Simulation summary

crystal & space group & system & method & remark & result \\
\hline
AgCu2AuSn2 & Cmcm & (010) surface, 18.9 Å film & PBEsol & - & work function Φ 4.57 eV \\
monoclinic SrZn$_3$Ga$_9$ & C2/m, #12 & silicon-on-gallium substitution (site 1 of 5), 11.1% Si & PBEsol & - & lattice parameter a 5.120 Å; b-axis length 14.74 Å; c 6.661 Å; doped-site bond distance d$_{avg}$, averaged over the 6 nearest neighbours 2.667 Å; relative variation of the volume per atom -1.507 % \\
(100) orthorhombic Au$_3$CuIn surface & Pmmn, #59 & 8.3 Å film & PBEsol & doubtful & average DOS within approximately ±0.2 eV of the Fermi level 0.373 states/eV per atom \\
HfTa4VC4 & P2/m & S substituting for C (next to 2 Hf, 3 Ta and 1 V), 1 in 16 & SevenNet-0 (machine-learned potential) & - & substitutional energy 0.10 eV \\
rhombohedral ScIn$_2$AlO$_6$ & R3, #146 & - & mBJ & - & computed largest E$_g$ near the Fermi energy 4.657 eV; computed energy gap between occupied and unoccupied states 4.657 eV \\
cubic ZrMnIrSi & F$\bar{4}$3m, #216 & - & HSE06 & doubtful & electron band mass 0.36 mₑ \\
tetragonal BaPtZn$_3$ & I4mm, #107 & - & PET-OMAD-S (machine-learned potential) & - & heat of formation -0.38 eV atom⁻¹ \\
(11$\bar{2}$0) rhombohedral Sc$_4$PtNi$_2$Au surface & R$\bar{3}$m, #166 & 6.8 Å film & r²SCAN & - & work function Φ 3.58 eV \\
monoclinic Hf$_3$Ta$_4$C$_7$ & C2/m, #12 & neutral tantalum-on-hafnium antisite (site 2 of 2), 42-atom cell, from the pure elements & HSE06 & doubtful: it includes the strain energy of another functional's geometry & E$_{form}$ 0.35 eV \\
(010) monoclinic Y$_2$RhSi$_2$ surface & C2/m, #12 & 4.2 Å film & PBEsol & - & average DOS within approximately ±0.2 eV of the Fermi level 0.773 states/eV per atom \\
CuBi & - & sheet & vdW-DF3-opt1 & - & average DOS within approximately ±0.4 eV of the Fermi level 0.342 states/eV per atom \\
monoclinic LaGaTeSe & Pm, #6 & - & WC & - & heat of formation -1.23 eV atom⁻¹ \\